{"compound": "Ta in place of one Rh atom 5.2 Å below the Rh(110) surface", "method": "rev-vdW-DF2", "height h of Ta above the top atoms of the bare surface [Å]": -5.25, "deviation of the tantalum atom from the regular lattice position [Å]": 0.02, "closest tantalum–rhodium contact distance [Å]": 2.67, "q_Bader(Ta) [e]": 1.45, "maximum host-atom displacement [Å]": 0.08}
{"compound": "Ta substituting for one Ir atom at a depth of 3.8 Å in Ir(100)", "method": "rev-vdW-DF2", "remark": "the real surface reconstructs, unlike this one", "height h of Ta above the top atoms of the bare surface [Å]": -3.77, "deviation of the tantalum atom from the regular lattice position [Å]": 0.00, "closest tantalum–iridium contact distance [Å]": 2.72, "q_Bader(Ta) [e]": 1.53, "maximum host-atom displacement [Å]": 0.06}